Computed values

* gas-phase reaction TaCl4(OiPr) → TaHCl4 + Me2CO: transition-state theory on ωB97M(2)//PBE0-D3(BJ) (remark: not checked against measurements; the saddle lies below the separated products; a structure keeps a stray imaginary mode) decadic logarithm of k∞ in s⁻¹ at a temperature of 200 °C -5.4, decadic logarithm of k∞ in s⁻¹ at a temperature of 300 °C -2.2, decadic logarithm of k∞ in s⁻¹ at a temperature of 400 °C 0.1
* Ir [Fm-3m], I migration by the interstitial mechanism, on the way I takes a site of Ir and pushes that atom out, under 1 bar each of HI and H2, as if the solution stayed dilute and no compound formed: r²SCAN + harmonic transition-state theory (remark: not checked against measurements; the small cell strains the interstitial, raising its energy; the small cell strains the saddle, raising its energy) log10 permeability in atoms/(m·s) at 100 °C -179.8, log10 permeability in atoms/(m·s) at 400 °C -92.1, log10 permeability in atoms/(m·s) at 800 °C -51.4
* amorphous SiO2 with 4.1 OH per nm², etch step (*O)SiF3 + PF3(g) → *OPF2 + SiF4(g) (PF3 breaking the last Si-O back bond; once the site has reacted with 2 HF), at the Si that starts bonded to F at 1.56, F at 1.57, F at 1.57 and O at 1.60 Å, whose 1.60 Å bond breaks, 1.45 nm² cell: HSE06-D3(BJ)//r²SCAN+rVV10 with a ωB97M-V cluster correction (remark: r2SCAN+rVV10 missed its lab check on barriers; a higher saddle may lie on the way; one patch of a glass that a learned potential made; one site of one small amorphous model; the surface is metastable, as it has a lower form) reaction barrier measured from the adsorbed initial state 1.80 eV, transition-state energy relative to the separated reactants 1.46 eV, backward barrier from the surface-bound products 1.34 eV, overall activation energy (maximum energy rise from any state to any later state, desorption included) 1.80 eV
* gas-phase dissociative electron attachment e⁻ + SiCpMe2 → SiMe2 + Cp⁻: r²SCAN-D4//ωB97X-D3(BJ) (remark: not checked against measurements) reaction threshold energy from thermochemistry at 0 K 0.48 eV
* pristine (100) surface of TiN, Si2Cl6 adsorbed, 1.16 nm² surface unit cell, gas-phase pressure of 10 Pa: transition-state theory on optB88-vdW//r²SCAN+rVV10 (remark: not checked against measurements; the adsorbed molecule has a nearly broken bond) log10 θ_mol,eq (fractional, non-reactive) at 250 °C 0.0
* di-sec-butylamine adsorbed on bare Cu(111), molecular adsorption, coverage 0.67 nm⁻²: r²SCAN+rVV10 (remark: this method missed its lab check) E_ads (negative for stable adsorption) -1.35 eV
* bare, unpassivated (110) RuAl, C atom (bonded to 3 H and Pt) of intact adsorbed Pt(MeCp)Me3, 1.00 nm⁻² coverage: PBEsol ΔSCF on r²SCAN+rVV10 geometries (remark: not checked against measurements; partly dissociated, with a bond stretched by over 18%; at best metastable, as a reacted form is lower) shift in carbon 1s binding energy from that of carbon bonded to 3 H and Pt in gaseous trimethyl(methylcyclopentadienyl)platinum(IV), after addition of the adsorbate-free surface's work function -0.97 eV
* hydrogenated amorphous silicon carbonitride (SiCN:H) with 21% H (modelled as Si46N32C26H28), reaction Si-N + H2O → Si-OH + H-N of one molecule with one Si-N bond, at one 1.79 Å bond picked as typical, with the attacked Si bonded to 4 N, and the leaving N to 3 Si at angles of 115° and 124° to the bond: r²SCAN+rVV10 (remark: not checked against measurements; the glass is a bond-switching model; other bonds change too; this glass's gap and easiest reactions may be those of defects) energy of the pre-reaction complex relative to the gas-phase molecule and the bare glass 0.35 eV
* SiFI₂ adsorption on Si-terminated MnP-type RhSi(011), axes ordered b < a < c: optB88-vdW//rev-vdW-DF2 (remark: the same calculation in rev-vdW-DF2 missed its lab check; some starts fell apart, so it may be short-lived) energy of formation from HF(g), SiH₄(g), HI(g) and H₂(g) -4.31 eV
* H2S adsorbed on hydroxylated α-Al2O3(1-102), with 4.1 terminal OH and 4.1 bridging OH per nm², coverage 0.82 per nm², reacted: split into SH (on Al) and H (on O), 1 S-H bond opened: HSE06-D3//r²SCAN+rVV10 (remark: not checked against measurements; other products may be lower) reactive adsorption energy from the gas (negative if exothermic) -1.71 eV
* Cl2 adsorbed on a free monolayer of h-BN, coverage 0.74 per nm², intact: ωB97M-V//r²SCAN+rVV10 (remark: not checked against measurements) E_ads (negative for stable adsorption) -0.19 eV
* an O vacancy in amorphous InGaZnO4 of low density (5.53 g/cm³), 168-atom sample no. 1: HSE06 (relaxed in HSE06) + transition-state theory with r²SCAN prefactors (remark: a learned potential made the glass; not checked against measurements) log10 of the defect diffusion coefficient in cm²/s for charge state +2 at 100 °C -21.3, log10 of the defect diffusion coefficient in cm²/s for charge state +2 at 200 °C -17.1, log10 of the defect diffusion coefficient in cm²/s for charge state +2 at 300 °C -14.4, log10 of the defect diffusion coefficient in cm²/s for charge state +2 at 400 °C -12.5
* 4-layer WSe₂ with AbA BcB AbA BcB stacking, stacking written from the bottom layer up, anion sites capitalized, field D/ε0 applied normal to the layers, positive toward the top, no relaxation in the field, top vacuum referenced to bottom vacuum after subtracting the applied potential ramp: HSE06 on r²SCAN+rVV10 geometries (remark: not checked against measurements) potential jump in a -2 V/nm applied perpendicular field -4448.5 mV, potential jump in a 0 V/nm applied perpendicular field -44.2 mV, potential jump in a 2 V/nm applied perpendicular field 4359.9 mV
* 4H-SiC (P63mc) with B on 2.78% of the Si sites (1.3×10²¹ cm⁻³), periodic array of neutral dopants, site beside 4 C (hexagonal), at the undoped r2SCAN lattice, site symmetry 3m, no spin-orbit coupling: HSE06 on r²SCAN geometries (remark: not checked against measurements) calculated bandgap of the undoped material 3.137 eV
* adsorbate-free Si(001)-2×1 with SB steps in the rebonded configuration, reaction GeCl2(g) → GeCl2* (addition to dangling bonds; the Ge atom bridges the two sites) at the two atoms of the upper terrace's last dimer (bare Si and bare Si), slab model with a 4.73 nm² lateral cell: r²SCAN+rVV10 (remark: other bonds change too; the steps were kept buckled, though a level form with spins is lower in some methods) TS bond distance Ge-Si, shorter of the two bonds formed in the reaction 2.51 Å, distance between Ge and Si at the transition state, the longer of two bonds the reaction forms 3.13 Å, lower bound on the imaginary vibrational wavenumber of the transition state 56 cm^-1
* tritantalum pentanitride (Ta₃N₅) [Cmcm], As incorporated on the Ta sublattice, 8f position, CN = 6 (N), average neighbour distance 2.09 Å: HSE06 (remark: this charge state isn't settled) shortest As–N separation, defect charge +4 1.73 Å, displacement of As from the lattice site in charge state +4 0.73 Å, shortest As–N separation, defect charge +3 1.80 Å, displacement of As from the lattice site in charge state +3 0.55 Å, shortest As–N separation, defect charge 0 1.80 Å, displacement of As from the lattice site in charge state 0 0.18 Å